- interstitial O near the interface of Al2SiO5 on GaN(0001), 0.0 Å into the amorphous Al2SiO5 from interface 2, the N face, (000-1), of GaN against Al2SiO5, bonded to 1 Al + 3 Ga at charge +2, bonded to 1 Ga + 2 Si at charge -2: HSE (remark: one site in one model; this method missed its lab check) A_iso(14N) of the atom with the highest spin population, q = -1 38.2 MHz
- vacant O site with 2 N occupying 2 adjacent O sites, near the amorphous Al2O3/amorphous InGaZnO4 interface, a-InGaZnO4 side of interface 1, d = 6.4 Å: HSE (remark: one site in one model; this method missed its lab check) A_iso(14N) of the atom with the highest spin population, q = +5 18.3 MHz